Calculated properties

When Im-3m Nb(110) on I4/mcm Hf2Ge(211) is calculated with r2SCAN+rVV10, the work of separation is 4.09 J/m², the shortest distance across is 2.65 Å and the contact potential is 0.48 eV. When the TaNi₃(001)/SnSe(010) (Cmcm) interface is calculated with r2SCAN+rVV10 (remark: this method failed a lab check: work of separation), the work of separation is 1.77 J/m². We ran r2SCAN+rVV10 on the Cs(100)/PrOI(001) interface (remark: this method failed a lab check: work of separation) and found that its work of separation is 0.17 J/m². When K(110) on top of NaF(001) is calculated with r2SCAN+rVV10 (remark: this method failed a lab check: a work of adhesion's change between two substrates), the work of separation is 0.12 J/m², the work of adhesion (at most twice the metal's surface energy) is 0.12 J/m² and the contact angle is 97 degrees. We ran r2SCAN+rVV10 on Fm-3m Mg2Sn(111) on C2/m MnPS3(001) and found that its work of separation is 0.59 J/m², its shortest distance across is 2.56 Å and its interface dipole is -1.22 eV. We ran r2SCAN+rVV10 on the Nb₅Se₄(110)/NbAu₂(101̄0) interface and found that its work of separation is 2.51 J/m², its shortest distance across is 2.62 Å and its contact potential is -0.14 eV. We ran r2SCAN+rVV10 on Sn(100) on Sr-ended SrHfO3(101) (orthorhombic perovskite structure) (remark: this method failed a lab check: a work of adhesion's change between two substrates) and found that its work of separation is 0.81 J/m², its work of adhesion (at most twice the metal's surface energy) is 0.81 J/m² and its contact angle is 68 degrees. We ran r2SCAN+rVV10 on the NiSi₂(110)/CuGaS₂(110) interface (remark: this method failed a lab check: work of separation) and found that its work of separation is 1.03 J/m². We ran r2SCAN+rVV10 on the PrCuS₂(001)/SrZn₂As₂(0001) interface and found that its work of separation is 0.57 J/m², its shortest distance across is 2.35 Å and its interface dipole is 0.10 eV. When CuZn(110) on top of ZrSiO₄(100) is calculated with r2SCAN+rVV10 (remark: this method failed a lab check: a work of adhesion's change between two substrates), the work of separation is 0.74 J/m², the work of adhesion (at most twice the metal's surface energy) is 0.74 J/m² and the contact angle is 123 degrees. We ran r2SCAN+rVV10 on Sr(001) on top of diamond-structured C(001) (remark: this method failed its lab check) and found that its work of separation is 2.00 J/m², its work of adhesion (at most twice the metal's surface energy) is 0.84 J/m² and its contact angle is 0 degrees. When the Ti₃AlC(110)/CdSiAs₂(101) interface is calculated with r2SCAN+rVV10 (remark: this method failed a lab check: work of separation), the work of separation is 3.00 J/m². We ran r2SCAN+rVV10 on I4/mmm TiAl3(001) on C2/m Ni3Sn4(001) and found that its work of separation is 2.81 J/m², its shortest distance across is 2.34 Å and its contact potential is -0.09 eV. We ran r2SCAN+rVV10 on Ta(110) on HfO2(100) (polar orthorhombic hafnia structure) (remark: this method failed a lab check: a work of adhesion's change between two substrates) and found that its work of separation is 2.56 J/m², its work of adhesion (at most twice the metal's surface energy) is 2.56 J/m² and its contact angle is 96 degrees. When the GaSb(110)/hexagonal MoTe₂(0001) interface is calculated with r2SCAN+rVV10, the work of separation is 0.24 J/m², the shortest distance across is 3.74 Å and the interface dipole is -0.01 eV. When P-4m2 HgCdTe2(001) [zincblende (100)] on Fm-3m Mg2Ge(110) is calculated with r2SCAN+rVV10, the work of separation is 0.73 J/m², the shortest distance across is 2.72 Å and the interface dipole is 0.14 eV. We ran r2SCAN+rVV10 on P63/mcm Ti5Si3(0001) on P63/mmc AuSn(0001) and found that its work of separation is 3.14 J/m², its shortest distance across is 2.44 Å and its contact potential is -1.72 eV. When the HfGeO₄(001)/t-HfO₂(001) interface is calculated with r2SCAN+rVV10, the work of separation is 3.37 J/m², the shortest distance across is 2.12 Å and the interface dipole is -0.41 eV. When the TiAl(110)/Ti(101̄1) interface is calculated with r2SCAN+rVV10, the work of separation is 3.87 J/m², the shortest distance across is 2.68 Å and the contact potential is 0.19 eV. When Ca(111) on top of TaB(111) is calculated with r2SCAN+rVV10, the work of separation is 2.35 J/m², the work of adhesion (at most twice the metal's surface energy) is 1.12 J/m², the contact angle is 0 degrees and the spacing is 2.28 Å. We ran r2SCAN+rVV10 on R3m BaTiO3(11-20) on F-43m BeS(110) and found that its work of separation is 1.23 J/m², its shortest distance across is 1.57 Å and its interface dipole is -2.06 eV. We ran r2SCAN+rVV10 on the Ar(110)/GdAlO₃(100) interface and found that its work of separation is 0.22 J/m², its shortest distance across is 3.12 Å and its interface dipole is -0.56 eV. When Pnma MoGe2(101) on Fm-3m LaMg3(100) is calculated with r2SCAN+rVV10, the work of separation is 2.52 J/m², the shortest distance across is 2.52 Å and the contact potential is 1.62 eV. When the NbB₂(101̄1)/ScTe(101̄0) interface is calculated with r2SCAN+rVV10, the work of separation is 1.14 J/m², the shortest distance across is 2.32 Å and the contact potential is 0.81 eV. When In(101) on Sr-ended SrHfO3(101) (orthorhombic perovskite structure) is calculated with r2SCAN+rVV10 (remark: this method failed a lab check: a work of adhesion's change between two substrates), the work of separation is 0.77 J/m², the work of adhesion (at most twice the metal's surface energy) is 0.77 J/m² and the contact angle is 61 degrees. When the ZrH₂(101)/RuP₂(010) interface is calculated with r2SCAN+rVV10 (remark: this method failed a lab check: work of separation), the work of separation is 2.20 J/m². We ran r2SCAN+rVV10 on the PdGe(011)/CrGeTe₃(0001) interface (remark: this method failed a lab check: work of separation) and found that its work of separation is 0.50 J/m². When the BaPbO₃(001)/InGaAs₂(100) [zincblende (110)] interface is calculated with r2SCAN+rVV10, the work of separation is 1.92 J/m², the shortest distance across is 1.82 Å and the interface dipole is 0.67 eV. When the Hf(0001)/TaS₂(0001) interface is calculated with r2SCAN+rVV10, the work of separation is 3.38 J/m², the shortest distance across is 2.51 Å and the contact potential is -1.51 eV. We ran r2SCAN+rVV10 on Fm-3m CrN(100) on I4/mcm Ba3TiS5(001) and found that its work of separation is 0.67 J/m², its shortest distance across is 2.37 Å and its interface dipole is 0.93 eV. When the Cu₂SiS₃(010)/TlF(100) interface is calculated with r2SCAN+rVV10, the work of separation is 0.21 J/m², the shortest distance across is 3.48 Å and the interface dipole is -0.05 eV. We ran r2SCAN+rVV10 on the YCuS₂(100)/CrN(100) interface and found that its work of separation is 0.79 J/m², its shortest distance across is 2.36 Å and its interface dipole is 1.01 eV.